{"formula": "monoclinic P21/c ZrO2 with 3.12% anion-site N doping and 1.56% of O sites vacant for charge compensation", "case": "clamped to the polar phase's (001) plane at +2% biaxial strain, in its own lowest orientation, Zr32O61N2 cell", "xc": "PBEsol", "remark": "not checked against measurements", "smallest of the three pseudocubic lattice parameters [Å]": 5.153, "intermediate pseudocubic lattice constant [Å]": 5.155, "longest pseudocubic lattice parameter [Å]": 5.357}
{"formula": "antipolar Pbca phase of HfO2 with Ba substituted on 3.12% of the cation sites and 1.56% of the O sites vacant for charge compensation", "case": "clamped to the polar phase's (111) plane at +2% biaxial strain, in its own lowest orientation, one quasi-random Hf31BaO63 cell", "xc": "PBEsol", "remark": "not checked against measurements", "smallest of the three pseudocubic lattice parameters [Å]": 5.059, "intermediate pseudocubic lattice constant [Å]": 5.113, "longest pseudocubic lattice parameter [Å]": 5.287}
{"formula": "Sr-doped monoclinic ZrO2 (P21/c) with Sr on 3.12% of cation sites and charge-compensating vacancies on 1.56% of O sites", "case": "clamped to the polar phase's (001) plane at +2% biaxial strain, in its own lowest orientation, one quasi-random Zr31SrO63 cell", "xc": "LDA", "remark": "not checked against measurements", "smallest of the three pseudocubic lattice parameters [Å]": 5.122, "intermediate pseudocubic lattice constant [Å]": 5.124, "longest pseudocubic lattice parameter [Å]": 5.327}